LiGaSi₅As₆ (space group P31m) / r2SCAN / shear modulus: 20 GPa / Young's modulus: 49 GPa
LiPd3H4 (space group Pbam) / r2SCAN / logarithmic mean energy of the phonons that couple in r2SCAN: 29.6 meV / London penetration depth without defects in r2SCAN: 52 nm / coherence length without defects in r2SCAN: 1109 nm / product of λ and the phonons' mean square energy in r2SCAN: 2893 meV²
ZnBeS₂ (space group P-4m2) / r2SCAN / shear modulus: 49 GPa / Young's modulus: 123 GPa
Cu₂CdO₄ (space group I4₁/a) / r²SCAN+U / formation energy: -0.85 eV/atom
LaPrFeN₂ (space group Pnma) / r2SCAN (remark: 4f moments left out) / net magnetic moment: 0.47 μB/atom
ZnBeTe₂ (space group I-42d) / HSEsol / volume: 24.7 Å³/atom
CClF3 (space group R3m), (12-32) surface / r²SCAN+rVV10 / surface energy: 0.09 J/m2
ScMo₂C₂H (space group P-3m1) / r2SCAN / bulk modulus: 255 GPa